First-principles data

EAM (force field) run on L12 Co3Pt, under 5 GPa pressure (remark: without LO-TO splitting) finished: maximum zone-center phonon frequency (no LO-TO splitting) = 292 1/cm
PBEsol run on nickel [Fm-3m] finished: total magnetic moment per atom = 0.67 Bohr magnetons per atom; vs measured: saturation moment per atom 0.606 μB (fcc, 0 K)